First-principles data

r2SCAN predicts that a defect pair of a Mg atom occupying a Ga lattice site and a Ga vacancy in wurtzite gallium nitride (M_tot = 0 μ_B at q = 0, M_tot = 1 μ_B at q = -1, metastable state at q = -1) (remark: the spin is unsure; a lower electronic state was found; such values missed their lab check) has a Franck–Condon relaxation energy in charge state 0 after a vertical transition from charge state -1 of 0.80 eV, an electron–phonon coupling strength (Huang–Rhys factor) in charge state 0, from the geometry of charge state -1 of 18, a 1D effective phonon energy ħΩ, charge 0, 0/-1 CCD of 39 meV, a Franck–Condon relaxation energy in charge state -1 after a vertical transition from charge state 0 of 0.92 eV, an electron–phonon coupling strength (Huang–Rhys factor) in charge state -1, from the geometry of charge state 0 of 24 and a 1D effective phonon energy ħΩ, charge -1, 0/-1 CCD of 35 meV. DD-r2SCAN predicts that a Cu atom occupying a Zr lattice site in monoclinic zirconia [P2_1/c] (spin state with total moment 3 μB for defect charge +2 and 2 μB for defect charge +1) (remark: the same atoms are lower as another defect; the spin is unsure; from an extrapolated curve; such values missed their lab check) has a Franck–Condon relaxation energy in charge state +2 after a vertical transition from charge state +1 of 1.18 eV and an electron–phonon coupling strength (Huang–Rhys factor) in charge state +2, from the geometry of charge state +1 of 31. r2SCAN predicts that the As self-interstitial in zinc-blende gallium arsenide (M_tot = 1 μ_B at q = 0, M_tot = 0 μ_B at q = -1, metastable state at q = 0) (remark: such values missed their lab check) has a Franck–Condon relaxation energy in charge state 0 after a vertical transition from charge state -1 of 0.26 eV, an electron–phonon coupling strength (Huang–Rhys factor) in charge state 0, from the geometry of charge state -1 of 32, a 1D effective phonon energy ħΩ, charge 0, 0/-1 CCD of 8 meV, a Franck–Condon relaxation energy in charge state -1 after a vertical transition from charge state 0 of 0.28 eV, an electron–phonon coupling strength (Huang–Rhys factor) in charge state -1, from the geometry of charge state 0 of 23 and a 1D effective phonon energy ħΩ, charge -1, 0/-1 CCD of 12 meV. HSE06 predicts that a defect pair of a Mg atom occupying a Ga lattice site and a Ga vacancy in monoclinic gallium oxide (Ga sites with 4 O ligands, mean bond length 1.84 Å, and 6 O ligands, mean bond length 2.00 Å, net spin moment 2 μB when the charge is -2 and 1 μB when it is -3, metastable geometry at charge -3) (remark: the pair isn't bound at some charges; its two charges lie on unlike sites; such values missed their lab check) has a Franck–Condon relaxation energy in charge state -2 after a vertical transition from charge state -3 of 1.24 eV, an electron–phonon coupling strength (Huang–Rhys factor) in charge state -2, from the geometry of charge state -3 of 30, a 1D effective phonon energy ħΩ, charge -2, -2/-3 CCD of 36 meV, a Franck–Condon relaxation energy in charge state -3 after a vertical transition from charge state -2 of 1.31 eV, an electron–phonon coupling strength (Huang–Rhys factor) in charge state -3, from the geometry of charge state -2 of 29 and a 1D effective phonon energy ħΩ, charge -3, -2/-3 CCD of 40 meV. DD-r2SCAN gives a defect pair of a P atom occupying a Si lattice site and a N vacancy in beta-silicon nitride [P6_3/m] (3-fold Si-coordinated N site, mean distance 1.74 Å, total magnetic moment 0 μB for q = 0 and 1 μB for q = -1) (remark: one charge is never the lowest (negative U); such values missed their lab check) a Franck–Condon relaxation energy in charge state 0 after a vertical transition from charge state -1 of 1.16 eV, an electron–phonon coupling strength (Huang–Rhys factor) in charge state 0, from the geometry of charge state -1 of 20, a 1D effective phonon energy ħΩ, charge 0, 0/-1 CCD of 51 meV, a Franck–Condon relaxation energy in charge state -1 after a vertical transition from charge state 0 of 1.06 eV, an electron–phonon coupling strength (Huang–Rhys factor) in charge state -1, from the geometry of charge state 0 of 19 and a 1D effective phonon energy ħΩ, charge -1, 0/-1 CCD of 50 meV. DD-r2SCAN gives a defect pair of a F atom occupying an O lattice site and the H interstitial in ordered Hf0.5Zr0.5O2 [Pc] (on the O sublattice with 1 Hf and 2 Zr neighbours, average bond length 2.11 Å, total magnetization 1 μB for q = +1 and 0 μB for q = 0, in a metastable structure at q = 0) (remark: one charge is never the lowest (negative U); such values missed their lab check) a Franck–Condon relaxation energy in charge state +1 after a vertical transition from charge state 0 of 1.34 eV, an electron–phonon coupling strength (Huang–Rhys factor) in charge state +1, from the geometry of charge state 0 of 50, a 1D effective phonon energy ħΩ, charge +1, +1/0 CCD of 23 meV and a 1D effective phonon energy ħΩ, charge 0, +1/0 CCD of 26 meV. HSE06 predicts that Mn on Al's site in α-Al2O3 [R-3c] (net spin 3 μB at charge +1 and 4 μB at charge 0) (remark: such values missed their lab check) has a Franck–Condon relaxation energy in charge state +1 after a vertical transition from charge state 0 of 1.39 eV, an electron–phonon coupling strength (Huang–Rhys factor) in charge state +1, from the geometry of charge state 0 of 19, a 1D effective phonon energy ħΩ, charge +1, +1/0 CCD of 66 meV, a Franck–Condon relaxation energy in charge state 0 after a vertical transition from charge state +1 of 1.53 eV, an electron–phonon coupling strength (Huang–Rhys factor) in charge state 0, from the geometry of charge state +1 of 21 and a 1D effective phonon energy ħΩ, charge 0, +1/0 CCD of 65 meV. r2SCAN predicts that a Pd atom occupying an In lattice site in bixbyite indium oxide [Ia-3] (6-fold O-coordinated In site, mean distance 2.18 Å, total magnetic moment 0 μB for q = +1 and 1 μB for q = 0) (remark: one charge would lose its carrier to a band; such values missed their lab check) has a Franck–Condon relaxation energy in charge state +1 after a vertical transition from charge state 0 of 1.03 eV, an electron–phonon coupling strength (Huang–Rhys factor) in charge state +1, from the geometry of charge state 0 of 21, a 1D effective phonon energy ħΩ, charge +1, +1/0 CCD of 45 meV and a 1D effective phonon energy ħΩ, charge 0, +1/0 CCD of 37 meV. r2SCAN predicts that a defect pair of a C atom occupying an O lattice site and an O vacancy in monoclinic hafnium oxide (O sites with 4 Hf ligands, mean bond length 2.20 Å, and 3 Hf ligands, mean bond length 2.08 Å, net spin moment 0 μB when the charge is +2 and 1 μB when it is +1, metastable geometry at charge +1) (remark: it has rearranged away from the named sites; one charge is never the lowest (negative U); from an extrapolated curve; such values missed their lab check) has a Franck–Condon relaxation energy in charge state +1 after a vertical transition from charge state +2 of 1.07 eV. HISS predicts that a defect pair of a substitutional Sb impurity and the C interstitial in c-silicon (spin state with total moment 1 μB for defect charge 0 and 0 μB for defect charge -1) (remark: such values missed their lab check) has a Franck–Condon relaxation energy in charge state 0 after a vertical transition from charge state -1 of 0.26 eV, an electron–phonon coupling strength (Huang–Rhys factor) in charge state 0, from the geometry of charge state -1 of 20, a 1D effective phonon energy ħΩ, charge 0, 0/-1 CCD of 13 meV, a Franck–Condon relaxation energy in charge state -1 after a vertical transition from charge state 0 of 0.20 eV, an electron–phonon coupling strength (Huang–Rhys factor) in charge state -1, from the geometry of charge state 0 of 14 and a 1D effective phonon energy ħΩ, charge -1, 0/-1 CCD of 15 meV. r2SCAN predicts that Sc on Al's site next to a vacancy of Al in wurtzite AlN [P63mc] (net spin 3 μB at charge 0 and 2 μB at charge -1) (remark: the spin is unsure; such values missed their lab check) has a Franck–Condon relaxation energy in charge state 0 after a vertical transition from charge state -1 of 0.51 eV, an electron–phonon coupling strength (Huang–Rhys factor) in charge state 0, from the geometry of charge state -1 of 11, a 1D effective phonon energy ħΩ, charge 0, 0/-1 CCD of 35 meV, a Franck–Condon relaxation energy in charge state -1 after a vertical transition from charge state 0 of 0.57 eV, an electron–phonon coupling strength (Huang–Rhys factor) in charge state -1, from the geometry of charge state 0 of 11 and a 1D effective phonon energy ħΩ, charge -1, 0/-1 CCD of 39 meV. HISS predicts that Ga on Zn's site next to a vacancy of O in wurtzite ZnO [P63mc] (net spin 0 μB at charge +3 and 1 μB at charge +2, in a metastable form at charge +2) (remark: one charge is never the lowest (negative U); the pair isn't bound at some charges; such values missed their lab check) has a Franck–Condon relaxation energy in charge state +3 after a vertical transition from charge state +2 of 1.34 eV, an electron–phonon coupling strength (Huang–Rhys factor) in charge state +3, from the geometry of charge state +2 of 73, a 1D effective phonon energy ħΩ, charge +3, +3/+2 CCD of 16 meV, a 1D effective phonon energy ħΩ, charge +2, +3/+2 CCD of 17 meV and an emission bandwidth at 0 K for hole capture by a center of charge +2 of 0.45 eV.